Computed values

isolated neutral Ru–Rh atom pair, lowest-energy state found, with respect to the isolated atoms / scalar-relativistic CCSD(T) (remark: not checked against measurements) / interatomic potential at 0.9 Å: 317.5 eV / interatomic potential at 1 Å: 188.4 eV / interatomic potential at 1.1 Å: 112.3 eV / interatomic potential at 1.2 Å: 66.42 eV / interatomic potential at 1.3 Å: 38.47 eV / interatomic potential at 1.4 Å: 21.51 eV
isolated neutral Cu–In atom pair, lowest-energy state found, with respect to the isolated atoms / scalar-relativistic CCSD(T) (remark: not checked against measurements; less sure, as one determinant describes the pair poorly) / interatomic potential at 1 Å: 160.8 eV / interatomic potential at 1.1 Å: 101.5 eV
an isolated pair of neutral Ne and Cl atoms, lowest electronic state found, relative to the separate atoms / scalar-relativistic CCSD(T) (remark: not checked against measurements) / interatomic potential at 1 Å: 37.05 eV / interatomic potential at 1.1 Å: 25.16 eV / interatomic potential at 1.2 Å: 17.77 eV / interatomic potential at 1.3 Å: 12.79 eV / interatomic potential at 1.4 Å: 9.168 eV / interatomic potential at 1.5 Å: 6.480 eV
an isolated pair of neutral Cu and Hg atoms, lowest electronic state found, relative to the separate atoms / scalar-relativistic PBE0 (remark: not checked against measurements) / interatomic potential at 0.35 Å: 8117.8 eV / interatomic potential at 0.4 Å: 5540.0 eV / interatomic potential at 0.45 Å: 3911.6 eV / interatomic potential at 0.5 Å: 2816.2 eV / interatomic potential at 0.6 Å: 1484.8 eV / interatomic potential at 0.7 Å: 820.4 eV
isolated neutral Cu–W atom pair, lowest-energy state found, with respect to the isolated atoms / scalar-relativistic ωB97M-V (remark: not checked against measurements) / interatomic potential at 0.35 Å: 7594.8 eV / interatomic potential at 0.4 Å: 5113.1 eV / interatomic potential at 0.45 Å: 3568.0 eV / interatomic potential at 0.5 Å: 2558.1 eV / interatomic potential at 0.6 Å: 1365.0 eV / interatomic potential at 0.7 Å: 738.0 eV
isolated neutral He–Se atom pair, lowest-energy state found, with respect to the isolated atoms / scalar-relativistic Hartree-Fock (remark: not checked against measurements) / interatomic potential at 0.7 Å: 57.67 eV / interatomic potential at 0.8 Å: 34.29 eV / interatomic potential at 0.9 Å: 20.78 eV / interatomic potential at 1 Å: 12.98 eV / interatomic potential at 1.1 Å: 8.470 eV / interatomic potential at 1.2 Å: 5.859 eV
an isolated pair of neutral Cu and Kr atoms, lowest electronic state found, relative to the separate atoms / scalar-relativistic ωB97M-V (remark: not checked against measurements) / interatomic potential at 0.6 Å: 937.5 eV / interatomic potential at 0.7 Å: 543.5 eV / interatomic potential at 0.8 Å: 306.1 eV / interatomic potential at 0.9 Å: 179.8 eV / interatomic potential at 1 Å: 110.1 eV / interatomic potential at 1.1 Å: 69.57 eV
isolated neutral K–Pd atom pair, lowest-energy state found, with respect to the isolated atoms / scalar-relativistic r2SCAN (remark: not checked against measurements) / interatomic potential at 2 Å: -0.409 eV / interatomic potential at 2.2 Å: -1.109 eV
isolated neutral He–Cd atom pair, lowest-energy state found, with respect to the isolated atoms / scalar-relativistic r2SCAN (remark: not checked against measurements) / interatomic potential at 0.3 Å: 848.1 eV / interatomic potential at 0.35 Å: 585.6 eV / interatomic potential at 0.4 Å: 412.6 eV / interatomic potential at 0.45 Å: 297.4 eV / interatomic potential at 0.5 Å: 219.3 eV / interatomic potential at 0.6 Å: 127.2 eV
isolated neutral Al–Ti atom pair, lowest-energy state found, with respect to the isolated atoms / scalar-relativistic CCSD(T) (remark: not checked against measurements) / interatomic potential at 2 Å: 0.796 eV / interatomic potential at 2.2 Å: -0.261 eV
isolated neutral Tc–Ag atom pair, lowest-energy state found, with respect to the isolated atoms / scalar-relativistic LDA (remark: not checked against measurements) / interatomic potential at 0.8 Å: 557.4 eV / interatomic potential at 0.9 Å: 330.4 eV / interatomic potential at 1 Å: 202.0 eV / interatomic potential at 1.1 Å: 126.5 eV / interatomic potential at 1.2 Å: 80.35 eV / interatomic potential at 1.3 Å: 51.28 eV
an isolated pair of neutral Mg and Cr atoms, lowest electronic state found, relative to the separate atoms / scalar-relativistic PBE0 (remark: not checked against measurements) / interatomic potential at 0.15 Å: 9994.2 eV / interatomic potential at 0.2 Å: 5699.7 eV / interatomic potential at 0.25 Å: 3588.0 eV / interatomic potential at 0.3 Å: 2442.1 eV / interatomic potential at 0.35 Å: 1684.2 eV / interatomic potential at 0.4 Å: 1167.5 eV